Simulation summary

We ran MACE-MPA-0 (machine-learned potential) on monoclinic ZrHfCa₂P₄ (P2/m, #10) and found that its compression modulus is 78 GPa.
We ran PET-MAD-S 1.6 (machine-learned potential) on tetragonal Ag₂MgGeO₄ (I4̄, #82) (remark: doubtful: the cell is unstable against strain in DFT) and found that its compression modulus is 101 GPa.
We ran MACE-MPA-0+D3(BJ) (machine-learned potential) on ScAsS4 (P-1) and found that its compression modulus is 30 GPa.
We ran SevenNet-l3i5 (machine-learned potential) on monoclinic HgCd₃S₃Se (Pm, #6) and found that its compression modulus is 51 GPa.
When orthorhombic MoWTa₂N₄ (Pmm2, #25) is calculated with PBEsol, the compression modulus is 375 GPa.
We ran PBEsol on YZrPd2 (Amm2) and found that its compression modulus is 116 GPa.
When TiRuRhAl (F-43m) is calculated with PET-OMAD-S (machine-learned potential), the compression modulus is 206 GPa.
When orthorhombic SnBa₂O₄ (Pbam, #55) is calculated with PBEsol, the compression modulus is 99 GPa.
When trigonal In₃AlO₄F₄ (P3m1, #156) is calculated with SevenNet-0 (machine-learned potential), the compression modulus is 108 GPa.
We ran PET-OMAD-S (machine-learned potential) on trigonal Cu₃TlS₂ (P3̄m1, #164) and found that its compression modulus is 20 GPa.
We ran HSE06 on MnRh2Al3 (P4/mmm) (remark: doubtful) and found that its compression modulus is 143 GPa.
When tetragonal ZnTiZr₄ (P4/mmm, #123) is calculated with PET-OMat-S (machine-learned potential), the compression modulus is 89 GPa.
We ran PBEsol on tetragonal Zn₂GeSiP₄ (I4̄, #82) and found that its compression modulus is 88 GPa.
We ran MACE-MPA-0 (machine-learned potential) on Cu2SnSSe2 (Cmc21) and found that its compression modulus is 53 GPa.
When tetragonal MoNb₄ (I4/m, #87) is calculated with PET-OMAD-S (machine-learned potential), the compression modulus is 167 GPa.
When monoclinic Y₂La₂GePTe₂ (P2/m, #10) is calculated with PET-OMat-S (machine-learned potential), the compression modulus is 60 GPa.
When Ta5NbTe6 (P-62m) is calculated with PBEsol, the compression modulus is 140 GPa.
We ran MACE-MPA-0 (machine-learned potential) on Sc2PSe (P4/mmm) and found that its compression modulus is 91 GPa.
We ran SevenNet-0 (machine-learned potential) on orthorhombic In₂Al₃As₃Bi₂ (Imm2, #44) and found that its compression modulus is 47 GPa.
We ran PET-OMat-S (machine-learned potential) on tetragonal Al₂Os₂LaB (P4/mmm, #123) and found that its compression modulus is 144 GPa.
When orthorhombic VPSe (Immm, #71) is calculated with PBEsol, the compression modulus is 137 GPa.
We ran MACE-MPA-0 (machine-learned potential) on monoclinic SnPt₈Ge (C2/m, #12) and found that its compression modulus is 189 GPa.
When tetragonal Pb₂La₄Ca₂ON (I4/mmm, #139) is calculated with PBEsol, the compression modulus is 68 GPa.
We ran MACE-MPA-0 (machine-learned potential) on hexagonal CrV₃B₈ (P6/mmm, #191) and found that its compression modulus is 307 GPa.
We ran PET-OMat-S (machine-learned potential) on rhombohedral Ga₂Ti₃ (R3̄m, #166) and found that its compression modulus is 114 GPa.
When monoclinic AlAgSiTe₂Se₂ (C2, #5) is calculated with PET-OMAD-S (machine-learned potential), the compression modulus is 33 GPa.
When monoclinic Tl₂LaAcS₄ (P2/m, #10) is calculated with PBEsol, the compression modulus is 44 GPa.
When tetragonal SnZr₂HfO₈ (P4̄2m, #111) is calculated with MACE-MPA-0 (machine-learned potential), the compression modulus is 220 GPa.
When MgInAlTe4 (I-4) is calculated with PBEsol, the compression modulus is 27 GPa.
When CsKIn2Pb2 (P4mm) is calculated with MACE-MPA-0 (machine-learned potential), the compression modulus is 14 GPa.
We ran PBEsol on Nb3Mo3Al2C4 (P3m1) and found that its compression modulus is 222 GPa.
When LaEuPo2 (P4/mmm) is calculated with r2SCAN, the compression modulus is 42 GPa.